DFT results

crystal  space group  case  method  result
LaBi2CuO4Br2  I-4m2  -  HSE06  total magnetic moment per atom 0.00 μB per atom
KPt3Ga4  P4/mmm  face: (0 0 1)  r2SCAN+rVV10  {001} Wulff area fraction 17 %